DFT results

[ωB97M-V/SMD//B3LYP-D4] TS3 for H2O-mediated Si-Ge bond rupture in Si(OH)F2-GeH3, a cluster representing SiGe, in aqueous solution, 3 further explicit waters, in pure water, associative path; at this point: 2 H transfers: charge of the central Si in Knizia's intrinsic atomic orbital scheme = 2.05 e, IAO charge q(Ge) of the leaving atom = -0.19 e